[B2GP-PLYP-D3(BJ)//ωB97X-D3(BJ)] gaseous NbF5(OMe2), name: (dimethyl ether)pentafluoroniobium (remark: not checked against measurements): ionisation energy (vertical) = 11.84 eV, adiabatic ionisation energy (cation relaxes to weakly associated fragments) = 10.54 eV, electron affinity (vertical) = 0.52 eV, adiabatic electron affinity = 1.37 eV, vertical electron detachment energy of the anion = 2.10 eV
[RPBE//rev-vdW-DF2] HCO adsorbed on the (110) face of molybdenum with an existing adlayer of 2.3 EtCp/nm², simulation cell of 1.75 nm² in the surface plane (remark: the same calculation in rev-vdW-DF2 missed its lab check on clean surfaces; the clean surface's cell may differ in width): adsorption energy penalty vs. the clean surface (positive = weaker binding) = 0.49 eV
[DFT-LDA] 1L CdCl₂ on 1L GaSe with parallel alignment and AbbA-CaB stacking order, stacking written from the bottom layer up, anion sites capitalized, lattice mismatch fully accommodated by strain (remark: not checked against measurements): VBM relative to the vacuum level above = -5.894 eV, vacuum-aligned CBM (top-side vacuum reference) = -4.104 eV
[r²SCAN] V_As with H added near the fully strained In₀.₅Ga₀.₅As/InP(001) interface, depth in In₀.₅Ga₀.₅As = 0.8 Å, relative to interface 1 (remark: one site in one model; not checked against measurements): Eb vs. free H atom (EF = Ec of In₀.₅Ga₀.₅As, > 0 if bound) = 2.60 eV
[RPBE] an O vacancy near the interface of SiO2 on Si(001), 1.3 Å into the amorphous SiO2 from interface 1, total charge 0, reaction: Si-Si + HF → Si-F + H-Si (remark: one path at one site in one model; not checked against measurements): formation energy of the initial state from the neutral site and gas-phase HF = 0.62 eV, apparent reaction barrier measured from the isolated neutral site and gaseous HF = 2.04 eV, formation energy of the final state from the neutral site and gas-phase HF = -0.74 eV
[rev-vdW-DF2] solid Ga(C9H16NO2)3 (C9H16NO2 has SMILES CCOCCN=C(C)C=C(C)[O-]), molecular crystal, space group P21/c, 4 formula units per primitive cell (remark: this method missed its lab check on differences between like compounds; this functional's sublimation energies depend on the pseudopotentials): electronic energy change on sublimation (no vibrational terms) = 171.5 kJ mol⁻¹, molar enthalpy of sublimation at T = 298 K, taken as the electronic sublimation energy minus 2RT = 166.5 kJ mol⁻¹, intermolecular cohesive energy (molecules fixed in their crystal conformation) = 186.6 kJ mol⁻¹, molecular relaxation energy (gas-phase minimum minus isolated molecule at its crystal geometry) = -15.1 kJ mol⁻¹
[HSE] interstitial C near the interface of HfO2/SiO2 on Si(001) (model 2), 0.1 Å into the amorphous SiO2 from interface 3, the second interface of SiO2 with HfO2, bonded to 2 O + 1 Si at charge +2, bonded to 1 Hf + 1 O + 1 Si at charge -1, Fermi level at the VBM of Si, against graphite (remark: one site in one model; includes a wider rearrangement of the stack; not converged with the cell's size; not checked against measurements): formation energy (q = +2) = 2.77 eV, formation energy (q = +1) = 3.45 eV
[optB88-vdW on rev-vdW-DF2 geometries] 4H-SiC(0001), with one OH on each top Si atom, ordered monolayer of the aminosilane C15H35NSi (O-H* + R-SiMe2(NMe2) → O-SiMe2R* + HNMe2, R = undecyl), molecules packed at 2.44 per nm², 1 to a cell (remark: this kind of calculation missed its lab check; on the hexagonally stacked one of this polytype's two terraces; such changes were mostly too negative; the uncoated slab has two close forms, which differ in work function): vacuum level shift ΔE_vac on coating, excluding band bending = -0.23 eV
[r²SCAN+rVV10] a single W adatom on Cu(111) with a quarter monolayer of N (remark: the adatom is metastable, as it's lower once it enters or rearranges the surface; the added element's arrangement is assumed): d(ad–N), shortest, most stable site = 1.83 Å, had at the global-minimum site (zero at the clean surface's outermost atom) = 1.16 Å, net atomic charge from Bader analysis at the most stable site = 1.94 e, adatom local spin magnetic moment, magnitude, by Hirshfeld analysis at the energetically most favourable site = 0.49 μ_B
[HSE] aluminum nitride, substitutional Hg on the Al site, charge 0, spin 1/2, about C3v symmetry, nucleus: N with 3 Al at 1.89 Å and 1 Hg at 2.27 Å, with the most spin: ¹⁴N Fermi contact hyperfine constant = 16.2 MHz, axial part b of the ¹⁴N hyperfine interaction (A∥ = a_iso + 2b) = 26.7 MHz, ¹⁴N NQCC = 5.34 MHz, asymmetry parameter η = 0.00, net unpaired spin inside the atomic Voronoi polyhedron = 0.541 electrons, l = 0 projected spin population in the atom's PAW sphere = 0.013 electrons
[BEEF-vdW on rev-vdW-DF2 geometries] Si(110) with every atop Si site capped by one H atom, ordered monolayer of the alkene C8H8 (Si-H* + R-CH=CH2 → Si-CH2CH2R*, R = phenyl) (remark: this kind of calculation missed its lab check): surface density that minimises the energy per molecule, of the two values 3.19 and 4.79 = 3.19 molecules/nm²
[RPBE//rev-vdW-DF2] Ni(CH₂CHCH₂)_ads → Ni_ads + CH₂CHCH₂_ads step on the Al-terminated Ni₂Al₃(10-11) surface: ETS − EIS, with the adsorbed reactant as initial state = 0.87 eV
[HSE06 ΔSCF on r²SCAN+rVV10 geometries] hydroxyl-terminated hexagonal La₂O₃(0001) with a surface OH density of 10.0 nm⁻², surface O atom (bonded to O and 5 La; 3.5 Å below the adsorbate-free surface's top heavy atom) beside reacted XeF2 (split into Xe (with no bond to the surface) and 2 × F (on La)), surface concentration Γ = 0.83 nm⁻² (remark: its lab check passed, but had no case like this; one of several forms of this termination; the surface is metastable, as it has a lower form; other products may be lower; a little less sure, as it converged slowly): EB(O 1s) (adsorbate-free surface E_vac = 0, calibrated to one experimental line) = 535.16 eV
[rev-vdW-DF2] TiCpCl3 adsorbed on Al-terminated γ-TiAl(110) precovered with 17.5 Al per nm², 1.37 nm² cell (remark: an adsorbed state may be short-lived): sum of net atomic Bader charges over the adsorbate = -1.37 e, ΔWF on adsorption = -0.36 eV, highest unscaled harmonic adsorbate frequency ω_max = 3160 1/cm
[rev-vdW-DF2] pristine W(110), band of the wag of CH2 bonded to C and S (mixed with the rock of CH3 bonded to C; one mode per cell) at the reacting site after the step EtSH → SEt* + H* (EtSH dissociates at a bond to H), lateral cell size 1.1 nm² (remark: such values missed their lab check in r2SCAN+rVV10; the product may have lower forms): harmonic frequency ω = 1197 1/cm
[PBE0-D3(BJ)//ωB97X-D3(BJ)] gaseous La(NHMe)3, name: tris(methylamido)lanthanum (remark: not checked against measurements): ionisation energy (vertical) = 7.00 eV, adiabatic IP (cation undergoes rearrangement) = 6.79 eV, adiabatic electron affinity = 0.23 eV, vertical electron detachment energy of the anion = 0.36 eV